Simulation summary

crystal	space group	case	method	remark	result
triclinic PtSe$_4$Te	#2	-	TM	doubtful: it includes the strain energy of another functional's geometry	formation energy -0.11 eV per atom
rhombohedral Ba$_3$NiO$_4$	#167	Co-for-Ni substitution, substituted fraction x = 1/4	PBEsol+DMFT	-	largest lasting moment of a d shell in the paramagnet 2.838 μB; largest instantaneous moment of a d shell 2.889 μB
MgZn4S3Te2	Cm	neutral Cu interstitial, 30-atom cell	r2SCAN	-	largest shift of a host atom 0.159 Å
Cd8S5SeTe2	Pmm2	-	SevenNet-0 (machine-learned potential)	-	volume 29.0 Å³ per atom
hexagonal close-packed Ba(10-10)	-	film thickness 3.8 Å	LDA	-	surface energy 0.48 J/m²
hexagonal Ge$_2$V	#180	-	HSE06	-	volume 14.2 Å³ per atom
tetragonal Ni$_4$Pd$_3$Pt(100)	#139	film thickness 3.8 Å	r2SCAN	-	surface energy 1.94 J/m²
Mo2NiAl9	P1	neutral Al-on-Mo antisite (next to 9 Al and 3 Ni), 36-atom cell	optB88-vdW	-	density of states within about 0.4 eV of the Fermi level 0.337 states/eV per atom
orthorhombic AsF$_6$H$_2$LiO	#74	neutral F vacancy (site 1 of 2), supercell of 44 atoms	AM05	doubtful: differences from other cells or methods may come from unequal k-meshes, smearings or other settings	largest spin moment on one atom 0.418 μB
triclinic Hf$_4$S$_3$Se$_3$Te$_2$	#1	neutral Te-on-Se antisite defect (site 2 of 3), pure-element reservoirs, 24-atom supercell	r2SCAN	doubtful: it includes the strain energy of another functional's geometry	formation energy 1.01 eV
tetragonal BaLa$_2$S$_4$	#122	Sb-for-S substitution, substituted fraction x = 1/16	optB88-vdW	doubtful: the moment doesn't fit the electron count, so bands are partly filled on this k-mesh	net spin moment of the cell 0.776 μB; largest spin moment on one atom 0.304 μB
CaHgI2	R-3m, rhombohedral	-	PET-OMat-S (machine-learned potential)	-	shear modulus (Hill average) 2.46 GPa; Young's modulus (Hill average) 6.19 GPa; elastic constant C11 17.02 GPa; elastic constant C12 3.98 GPa; elastic constant C13 0.99 GPa; elastic constant C33 3.66 GPa
monoclinic BBa$_2$Ge$_2$Ir$_2$	#12	-	PET-OMAD-S (machine-learned potential)	without LO-TO splitting	highest zone-center phonon frequency 856 cm⁻¹
Sr2GeO4	Fddd	(010) surface, 5.2 Å film	r²SCAN+D3(BJ)-ATM	-	surface energy 0.76 J/m²
GaPdSc	-	film, in (001) orientation,, roughly 8 Å in thickness, outermost Ga sites occupied by In	PBEsol	-	density of states within about 0.2 eV of the Fermi level 0.878 states/eV per atom
MoVPt2Se8	P2	sheet, 2 layers	HSE06	-	electron affinity 4.60 eV